formula  space group  system  experiment  method  remark  result
lithiophilite (MnLiPO4)  -  -  ordered moment 5.2 μB (olivine, for Mn, neutron diffraction)  DFT (r2SCAN)  not the ground state  maximum site-projected spin moment 4.574 μ_B
ordered Mg0.5Zn0.5O  P3m1, No. 156  -1% (0001) biaxial strain  -  DFT (PBEsol)  -  hole effective mass m_h* harmonically averaged over directions 0.857 m0; strain energy per atom 1.632 meV atom⁻¹; mean in-plane stress (negative in compression) -2.096 GPa